Task: estimate the r2SCAN meta-GGA result for Ta as a dilute alloying solute in α-tungsten carbide.
Answer: heat of solution of Ta on W's site -0.56 eV, heat of solution of Ta on W's site at saturation 0.82 eV, change of volume by one atom of Ta on W's site 1.9 Å³ and binding energy of Ta on W's site with a vacancy 0.34 eV

Task: estimate the r2SCAN meta-GGA result for Tm2GaTe (Cmcm, orthorhombic).
Answer: bulk modulus 71 GPa

Task: estimate the r²SCAN+rVV10 result for InF (indium monofluoride) (Pbcm, orthorhombic).
Answer: formation energy -1.86 eV per atom

Q: What does the study of adsorption in HSE06 (starting from r²SCAN's structures) give for a (010)-oriented surface of CuGeSiP3 (Cm, monoclinic)?
A: The adsorption energy of CO by HSE06 is -0.46 eV.

Q: What does r²SCAN+rVV10 give for CePd3Se4 (Pm-3n)?
A: The volume is 21.6 Å³ per atom.

Task: estimate the a search for surface states (r²SCAN) result for huntite-type terbium gallium borate (remark: 4f levels left out).
Answer: calculated reach of empty surface states into the gap 0.67 eV, calculated reach of filled surface states into the gap 0.88 eV and calculated part of the gap that surface states fill 1.55 eV

Q: What does HSE06+D3 give for CuInSnSe4 (I-4, tetragonal)?
A: The calculated band gap is 1.34 eV.
In the lab, CuInSnSe4 (tetragonal) shows a band gap of 0.71 eV.

Task: estimate the HSE06 hybrid DFT result for La3AlO6 (Cmc2_1, orthorhombic).
Answer: formation energy -3.47 eV per atom

Task: estimate the r2SCAN meta-GGA result for a (101)-oriented surface of Ni2GaS3 (Cc, monoclinic).
Answer: surface energy 0.59 J/m²

Q: What does r2SCAN meta-GGA give for ZnGa2SnO6 (R3)?
A: The volume is 10.5 Å³ per atom.

Task: estimate the HSE06 hybrid DFT result for tetragonal scheelite bismuth vanadate (I4_1/a, tetragonal).
Answer: calculated least direct gap 3.33 eV and calculated band gap with spin-orbit coupling 3.05 eV

Q: What does r²SCAN+rVV10 give for Ba2H2S (P-3m1, trigonal)?
A: The shear modulus is 21 GPa and the Young's modulus is 52 GPa.

Task: estimate the r2SCAN meta-GGA result for a (103)-oriented surface of ScZr2N3 (Immm, orthorhombic) (remark: on (103), N next to Zr, H to N).
Answer: energy of NH3's fragments side by side in r2SCAN -0.30 eV

Q: What does r²SCAN+U give for Y7Mn8SiTe8O48 (P1, triclinic)?
A: The volume is 12.2 Å³ per atom.

Q: What does r2SCAN meta-GGA give for the (010) surface of ScSn7O16 (Immm)?
A: The surface energy is 1.09 J/m².

Q: What does r²SCAN+rVV10 give for Bi2MgTiO6 (bismuth magnesium titanate) (Pc, monoclinic)?
A: The magnetic moment is 0.00 μB per atom.

Q: What does HSE06 hybrid DFT give for MgIn2Se2S2 (R-3m)?
A: The calculated band gap is 2.13 eV.

Task: estimate the r2SCAN meta-GGA result for a (102)-oriented surface of UCrC2 (Pnma, orthorhombic).
Answer: surface energy 2.12 J/m²

Q: What does r2SCAN meta-GGA give for La5RuTe4 (I4/m, tetragonal)?
A: The volume is 33.6 Å³ per atom.

Q: What does r²SCAN+rVV10 give for interstitial Be (Be_i) in HgCdTe2 (R3m, rhombohedral)?
A: The volume that one added Be atom takes up is 5.0 Å³ and the change of the cell's net moment with one Be atom added is 0.00 μB.

Task: estimate the r2SCAN meta-GGA result for epsilon-vanadyl phosphate (Cc, monoclinic).
Answer: depth of the self-trapped hole's level 1.48 eV, hole self-trapping energy 0.47 eV and depth of the level of a hole self-trapped on O 1.48 eV

Task: estimate the RPBE result for a (110)-oriented surface of MnRuSn4 (I422, tetragonal).
Answer: adsorption energy of C by RPBE 2.83 eV

Task: estimate the r²SCAN+rVV10 result for Sc3HgS (Pnma).
Answer: bulk modulus 87 GPa

Task: estimate the r2SCAN meta-GGA result for Fe3Ni2 (I4/mmm) (elements: metals).
Answer: energy of the cheapest swap of two unlike atoms 0.32 eV

Task: estimate the r²SCAN+rVV10 result for a (012)-oriented surface of Ba3MgTl (Pmc2_1, orthorhombic).
Answer: surface energy 0.49 J/m²

Task: estimate the G₀W₀@r²SCAN (with r²SCAN's spin-orbit coupling added) result for Cs2Pb2Se3 (C2/c, monoclinic).
Answer: calculated least direct gap by G0W0 with spin-orbit coupling 1.81 eV and calculated excess of the least direct gap over the band gap by G0W0 with spin-orbit coupling 0.11 eV

Task: estimate the r2SCAN meta-GGA result for Ti53CdC27N27 (P1, triclinic).
Answer: volume 9.9 Å³ per atom

Q: What does r2SCAN meta-GGA give for a (001)-oriented surface of ZrPd2Cu (Pmmn, orthorhombic)?
A: The work function is 4.55 eV.

Task: estimate the r2SCAN meta-GGA result for Hf3N (Cmmm).
Answer: density 13.18 g/cm³, cohesive energy 6.99 eV/atom and states at Fermi level 0.422 per eV per atom

Q: What does r2SCAN meta-GGA give for MnNiAl2 (I4/mmm, tetragonal)?
A: The volume is 12.7 Å³ per atom.

Q: What does r2SCAN meta-GGA give for IrB2 (C2/m)?
A: The magnetic moment is 0.00 μB per atom.

Q: What does r²SCAN+rVV10 give for β-silver metavanadate (Cm, monoclinic)?
A: The formation energy is -1.90 eV per atom.